Calculated properties

1. m-HfO2, Pb_Hf, charge -1, spin 1/2, about C1 symmetry, nucleus: O with 2 Hf at 1.99 to 2.08 Å and 1 Pb at 2.16 Å, 2.16 Å from the atom with the most spin: r2SCAN on HSE06 geometries (remark: this charge is never the stable one; in a test radical the isotropic part was over 25% off the all-electron value) isotropic ¹⁷O HFCC -61.5 MHz, uniaxial hyperfine constant b of the oxygen-17 nucleus (A∥ = a + 2b) -16.4 MHz
2. θ-Al2O3, Ga_Al–N_O pair, charge 0, spin 1/2, on the Al site with 4 O at a mean 1.77 Å and the O site with 3 Al at a mean 1.79 Å, about C1 symmetry, nucleus: O with 3 Al at 1.75 to 1.88 Å, 2.85 Å from the atom with the most spin: r2SCAN on HSE06 geometries (remark: in a test radical the isotropic part was over 25% off the all-electron value) isotropic ¹⁷O HFCC -2.68 MHz, uniaxial hyperfine constant b of the oxygen-17 nucleus (A∥ = a + 2b) -2.69 MHz
3. β-Ga2O3 [C2/m], Se on O's site, charge +1, spin 1/2, on the O site with 3 Ga at a mean 1.91 Å, about C1 symmetry, nucleus: O with 3 Ga at 1.85 to 1.93 Å, 3.26 Å from the atom with the most spin: DD-PBE0 on HSE06 geometries (remark: this charge is never the stable one) isotropic ¹⁷O HFCC -16.4 MHz, uniaxial hyperfine constant b of the oxygen-17 nucleus (A∥ = a + 2b) -5.35 MHz, CQ(¹⁷O) 6.88 MHz, spin density integrated over the atom's Voronoi cell 0.035 electrons
4. cubic Y2O3, H_i–H_i pair, charge +1, spin 1/2, about C1 symmetry, nucleus: O with 4 Y at 2.26 to 2.32 Å and 1 H at 2.43 Å, 2.43 Å from the atom with the most spin: r2SCAN on HSE06 geometries (remark: this charge is never the stable one; in a test radical the isotropic part was over 25% off the all-electron value) isotropic ¹⁷O HFCC -20.5 MHz, uniaxial hyperfine constant b of the oxygen-17 nucleus (A∥ = a + 2b) -12.4 MHz
5. A-type La2O3, N_O–N_O pair, charge +3, spin 1/2, on the O site with 4 La at a mean 2.39 Å and the O site with 4 La at a mean 2.39 Å, about Ci symmetry, nucleus: O with 4 La at 2.38 to 2.46 Å, 2.87 Å from the atom with the most spin, mean of 2 alike: PBEsol on HSE06 geometries isotropic ¹⁷O HFCC -2.64 MHz, uniaxial hyperfine constant b of the oxygen-17 nucleus (A∥ = a + 2b) -2.24 MHz, CQ(¹⁷O) -0.57 MHz, spin density integrated over the atom's Voronoi cell 0.016 electrons
6. α-quartz GeO2 [P3_121], Al_Ge–N_O pair, charge +1, spin 1/2, about C1 symmetry, nucleus: O with 1 Al at 1.70 Å and 1 Ge at 1.71 Å, 2.56 Å from the atom with the most spin: PBEsol on HSE06 geometries isotropic ¹⁷O HFCC -20.6 MHz, uniaxial hyperfine constant b of the oxygen-17 nucleus (A∥ = a + 2b) -3.01 MHz, CQ(¹⁷O) -5.31 MHz, spin density integrated over the atom's Voronoi cell 0.021 electrons
7. rutile TiO2 [P42/mnm], Ni on Ti's site, charge -1, spin 1/2, about C2h symmetry, nucleus: O with 2 Ti at 1.87 to 2.02 Å and 1 Ni at 1.91 Å, 1.91 Å from the atom with the most spin, mean of 4 alike: r2SCAN on HSE06 geometries (remark: in a test radical the isotropic part was over 25% off the all-electron value) isotropic ¹⁷O HFCC -8.87 MHz, uniaxial hyperfine constant b of the oxygen-17 nucleus (A∥ = a + 2b) 3.30 MHz
8. α-quartz SiO2, Hf_Si–O_i pair, charge +2, spin 1, about C1 symmetry, nucleus: O with 1 O at 1.22 Å and 1 Si at 1.90 Å, 1.22 Å from the atom with the most spin: HSE06 isotropic ¹⁷O HFCC -45.2 MHz, uniaxial hyperfine constant b of the oxygen-17 nucleus (A∥ = a + 2b) 33.3 MHz, CQ(¹⁷O) -10.1 MHz, EFG asymmetry parameter η 0.25, spin density integrated over the atom's Voronoi cell 0.707 electrons, spin-up minus spin-down s occupation in the atom's PAW sphere 0.014 electrons
9. monoclinic ZrO2 [P2_1/c], C_O–C_O pair, charge +1, spin 1/2, on the O site with 3 Zr at a mean 2.09 Å and the O site with 3 Zr at a mean 2.09 Å, about C1 symmetry, nucleus: O with 4 Zr at 2.12 to 2.31 Å, 3.69 Å from the atom with the most spin: HSE06 isotropic ¹⁷O HFCC -6.13 MHz, uniaxial hyperfine constant b of the oxygen-17 nucleus (A∥ = a + 2b) -2.05 MHz, CQ(¹⁷O) 0.69 MHz, EFG asymmetry parameter η 0.84, spin density integrated over the atom's Voronoi cell 0.017 electrons, spin-up minus spin-down s occupation in the atom's PAW sphere 0.001 electrons
10. zircon-type HfSiO4, vanadium atom occupying a Hf lattice site, charge -2, spin 3/2, about C2v symmetry, nucleus: O with 1 Si at 1.60 Å, 1 Hf at 2.16 Å and 1 V at 2.22 Å, 2.22 Å from the atom with the most spin, mean of 2 alike: HSE06 isotropic ¹⁷O HFCC -5.79 MHz, uniaxial hyperfine constant b of the oxygen-17 nucleus (A∥ = a + 2b) -0.60 MHz, CQ(¹⁷O) -2.78 MHz, EFG asymmetry parameter η 0.78, spin density integrated over the atom's Voronoi cell 0.028 electrons, spin-up minus spin-down s occupation in the atom's PAW sphere 0.002 electrons
11. MgO, Li_Mg–Li_Mg pair, charge -1, spin 1/2, about C2v symmetry, nucleus: O with 4 Mg at 2.09 to 2.13 Å and 2 Li at 2.33 to 2.34 Å, with the most spin: r2SCAN on HSE06 geometries (remark: HSE06, which gave the structure, may spread the hole too far; in a test radical the isotropic part was over 25% off the all-electron value) isotropic ¹⁷O HFCC -63.8 MHz, uniaxial hyperfine constant b of the oxygen-17 nucleus (A∥ = a + 2b) -82.7 MHz
12. ordered Hf0.5Zr0.5O2 [Pc], W_Hf, polar orthorhombic phase, Hf and Zr in alternate (001) planes, charge -2, spin 1, about C1 symmetry, nucleus: O with 2 Zr at 2.12 to 2.24 Å, 1 W at 2.18 Å and 1 Hf at 2.24 Å, 2.18 Å from the atom with the most spin: PBEsol on HSE06 geometries (remark: this charge is never the stable one) isotropic ¹⁷O HFCC -3.31 MHz, uniaxial hyperfine constant b of the oxygen-17 nucleus (A∥ = a + 2b) 2.32 MHz, spin density integrated over the atom's Voronoi cell 0.082 electrons
13. ZnO, Pd_Zn, charge +1, spin 3/2, about C3v symmetry, nucleus: O with 4 Zn at 1.96 to 1.97 Å, 5.0 Å from the atom with the most spin, mean of 3 alike: DD-PBE0 on HSE06 geometries isotropic ¹⁷O HFCC -0.68 MHz, uniaxial hyperfine constant b of the oxygen-17 nucleus (A∥ = a + 2b) -0.45 MHz, CQ(¹⁷O) -0.19 MHz, spin density integrated over the atom's Voronoi cell 0.006 electrons
14. tetragonal SrTiO3 [I4/mcm], Pt on Ti's site, charge -1, spin 1/2, about C1 symmetry, nucleus: O with 1 Ti at 1.81 Å, 1 Pt at 2.17 Å and 3 Sr at 2.53 to 2.91 Å, 2.17 Å from the atom with the most spin: HSE06 (remark: some of the distortion may be the host's own) isotropic ¹⁷O HFCC -133 MHz, uniaxial hyperfine constant b of the oxygen-17 nucleus (A∥ = a + 2b) -16.5 MHz, CQ(¹⁷O) -3.21 MHz, EFG asymmetry parameter η 0.15, spin density integrated over the atom's Voronoi cell 0.111 electrons, spin-up minus spin-down s occupation in the atom's PAW sphere 0.015 electrons